DFT results

Calculations on the (001) surface of ZrTiN2 in I41/amd (4.4 Å film) with PBEsol+DMFT yield a largest screened d-shell local moment in the paramagnetic phase of 0.119 μB, a largest instantaneous d-electron local moment of 1.454 μB and a mass enhancement m*/m of 1.133.
With HSE06, we obtain for the (100) surface of CaGa4 in I4/mmm (8.6 Å film) an electronic density of states near the Fermi level (within about 0.2 eV) of 0.328 states/eV per atom.
With r²SCAN, we obtain for a neutral Al-on-Ti antisite in TiCrAl6 in P4/mmm (32-atom cell, from the pure elements) (remark: doubtful: it includes the strain energy of another functional's geometry) a formation energy E$_{f}$ of 2.72 eV.
With PET-MAD-S 1.6 (machine-learned potential), we obtain for substitutional Sn on the Al site in Al₂GaInP₄ in I4̄2m, #121 (1 out of 16) a ΔE$_{sub}$ of 1.42 eV.
With LAK, we obtain for La3Ni2IrZn3 in P-6 an electronic density of states near the Fermi level (within about 0.4 eV) of 0.626 states/eV per atom.
Calculations on Na$_{6}$CrFeSi$_{2}$C$_{2}$O$_{14}$ in Pm with BEEF-vdW (remark: not the ground state) yield a maximum local spin moment of 4.015 μB.
With HSE06, we obtain for a neutral germanium self-interstitial ($\mathrm{Ge_{i}}$) in tetragonal GeS$_{2}$ in I$\bar{4}$2d (30-atom simulation cell, Ge-rich chemical potentials) (remark: doubtful: it includes the strain energy of another functional's geometry) a formation energy E$_{f}$ of 2.31 eV.
Calculations on the (1 0 0) BaCoAuP surface in P4/nmm (5.7 Å thick film) with BEEF-vdW yield a maximum local spin moment of 0.000 μB.